ZrBiO₄ (P-1, no. 2) was studied in r2SCAN with the gap of HSE06, with independent particles, where its film's extinction coefficient k at 633 nm equals 0.00 and its film's refractive index n at 633 nm equals 2.40. Within r2SCAN with the gap of HSE06, with independent particles, AlGeO₃ (P-31m, no. 162) is found to have a film's extinction coefficient k at 633 nm of 0.00 and a film's refractive index n at 633 nm of 1.80. Within r2SCAN with the gap of HSE06, with independent particles, GaBiTeO₆ (P-31c, no. 163) is found to have a film's extinction coefficient k at 633 nm of 0.00 and a film's refractive index n at 633 nm of 2.15. Within r2SCAN with the gap of HSE06, with independent particles, PZT 50/50 (P4mm, no. 99) is found to have a film's extinction coefficient k at 633 nm of 0.00 and a film's refractive index n at 633 nm of 2.44.